Computed values

Crystal	Space group	Case	Theory	Remark	Result
Zr₇N₈	No. 2	-	DFT (r2SCAN)	-	average Bader charge of Zr 2.13 e; average Bader charge of N -1.86 e
FePt₂	No. 63	-	DFT (r2SCAN)	-	average Bader charge of Fe 0.90 e; average Bader charge of Pt -0.45 e
Na₄V₂O₇	No. 12	-	r²SCAN shifted to the HSE06 gap	-	zero-frequency electronic refractive index 1.79; electronic contribution to the dielectric constant 3.22; refractive index at 589 nm 1.84; Δn (long-wavelength limit) 0.110; birefringence value (Δn) at λ = 589 nm 0.115; Abbe value 26
BiSnIrO₆	No. 163	-	DFT (r2SCAN)	-	unsigned on-site spin magnetic moment (Ir, w/ SOC) 0.64 μ_B; total m_s (with SOC) 1.62 μB per formula unit
BaTmFe₄O₇	No. 4	-	r²SCAN+U	-	effective density of states at the valence band edge at 300 K 1.4e+21 cm⁻³; ΔE to next VB (same spin) 0.00 eV; ΔE to VB top of opposite spin 0.09 eV
HfFeCo	No. 74	-	DFT (r2SCAN)	-	μ_0M_s 0.80 T; spin polarization at the Fermi level -32 %
ordered Bi₂TeO₈ICl	No. 9	-	r²SCAN shifted to the HSE06 gap + SOC	-	refractive index at 589 nm at 28° to the c axis 2.19; principal refractive index at 589 nm (14° from a) 2.25; index of refraction along b at a wavelength of 589 nm 2.26
Pa₂OsSi₂	No. 71	189Os Mössbauer effect	DFT (r2SCAN)	-	isomer shift δ at the Os site referred to the iridium-189 source -0.69 mm/s
Tl2CaF8	C2/m	-	DFT (r2SCAN)	-	E_above_hull 31 meV atom⁻¹; cohesive energy 3.79 eV per atom; density 5.86 g cm⁻³; formation energy with SOC -2.561 eV per atom
Sr3P14	P21/c	-	DFT (r2SCAN)	-	average Bader charge of Sr 1.54 e; average Bader charge of P -0.33 e
LiCrV(P₂O₇)₂	No. 1	-	r²SCAN+U	-	mean atomic volume 12.0 Å3/atom
MnAu₄Bi	No. 123	-	DFT (r2SCAN)	-	spectral width of the hyperbolic regime 0.00 eV; ⟨ε_2^inter⟩ (800–2500 nm) 44
ordered Sc₃AsSe₁.₅S₀.₅	No. 12	-	DFT (r2SCAN)	metallic, and in good metals electrons carry most of the heat	Pugh's ductility index (B/G) 1.57; P-wave velocity V_P 5.92 km s⁻¹; transverse elastic wave velocity v_t 3.47 km s⁻¹; average sound speed v_avg 3.85 km s⁻¹; Debye temperature T_D 422 K; minimum lattice thermal conductivity κ_min 0.97 W/m-K
Hf₅Ru₆In	No. 71	-	DFT (r2SCAN)	-	closest Hf–Ru contact distance 2.76 angstrom; closest Ru–In contact distance 2.82 angstrom
KTlBe₂Cl₆	No. 15	-	r²SCAN+rVV10	-	number of electrons in occupied 3p states per K atom 6.0; centre of gravity of the occupied K 3p states with respect to the top of the valence band -11.60 eV; number of electrons in occupied 6s states per Tl atom 1.9; centre of gravity of the occupied Tl 6s states with respect to the top of the valence band -2.46 eV; number of electrons in occupied 6p states per Tl atom 0.6; number of electrons in occupied 3p states per Cl atom 5.4
NbNi₅	No. 216	-	DFT (r2SCAN)	-	unscreened Drude ħω_p 3.10 eV; lowest plasmon energy 9.68 eV; LSPR quality factor −ε′/ε″ (λ = 633 nm) 0.32; solar-weighted absorptance of an optically thick sample 33 %; fraction of daylight transmitted by a 10-nm-thick film 16 %; ⟨ε_2^inter⟩ (800–2500 nm) 76
Cu₃Au₂Ga	No. 65	-	DFT (r2SCAN)	-	formation enthalpy -0.07 eV per atom
BaAlBi₂	No. 63	-	r²SCAN+rVV10	-	interband ε_2 at 0.5 eV 13; interband ε_2 at 0.75 eV 12; interband ε_2 at 1 eV 15; interband ε_2 at 1.25 eV 13; interband ε_2 at 1.5 eV 10; interband ε_2 at 2 eV 17
CaZn4Ga3	P4/mmm	-	DFT (r2SCAN)	-	N(E_F) 0.28 per eV per atom
Tl₂PaF₇	No. 15	-	r²SCAN + SOC	-	spin-orbit-induced spin splitting in the valence band 0.00 meV; coefficient α of the SOC-induced valence-band spin splitting 0.00 eV Å; energy separation of the spin-split conduction bands 0.00 meV; coefficient α of the linear-in-k spin splitting in the conduction band 0.00 eV Å
ScMg₂Pt	No. 216	-	DFT (r2SCAN)	-	mean atomic volume 18.2 Å3/atom
Sc₂NiPdGa₄	No. 38	-	DFT (r2SCAN)	-	reflectivity at 450 nm 48 %; reflectivity at 550 nm 51 %; reflectivity at 633 nm 54 %; reflectivity at 650 nm 54 %
ordered BaAgSb₀.₅P₀.₅	No. 187	-	r²SCAN+rVV10	-	electron DOS effective mass 1.1 m0; effective conduction band density of states (300 K) 2.8e+19 cm⁻³; energy difference between the first and second conduction bands 0.06 eV; m_h* 0.20 m0; m*_DOS,h 0.40 m0; effective density of states at the valence band edge at 300 K 6.5e+18 cm⁻³
YAgGa₂Al	No. 119	-	DFT (r2SCAN)	-	unscreened Drude ħω_p 4.28 eV; lowest unscreened intraband plasma energy over electric-field directions 3.33 eV; lowest plasmon energy 14.39 eV; LSPR quality factor −ε′/ε″ (λ = 633 nm) 0.02; solar-weighted absorptance of an optically thick sample 43 %; fraction of daylight transmitted by a 10-nm-thick film 21 %